[r2SCAN (CP2K, relaxed, arrangements: 3, test path: True)] sulfur diffusing across site 12 along the 136° Si³⁺-O-Si⁴⁺ bridge at the SiO2/Si(110) interface (model C): migration energy = 0.88 eV
[HSE06 hybrid DFT] O hopping along Si⁰-Si²⁺-O at a Si(111)/SiO2 interface, model D (entry 21: Si-Si 2.40 Å, Si-O-Si 129°) at -1.5% strain: migration energy = 6.41 eV
[PET-MAD (a learned potential)] B hopping along Si³⁺-O-Si⁴⁺ at a Si(001)/SiO2 interface, model B (across 17: Si-O-Si 145°) with charge +1: migration energy = 0.95 eV
[r2SCAN (CP2K, on a learned potential's structure)] P hopping along Si³⁺-NH(for O)-Si⁴⁺ at a rough Si(001)/SiO2 interface (across 24: Si-O-Si 152°): migration energy = 1.13 eV